Computed values

1. MgCl2·H2O in Pnma: r²SCAN+rVV10 density 2.10 g/cm³, energy above competing phases -7 meV/atom, cohesive energy 3.69 eV/atom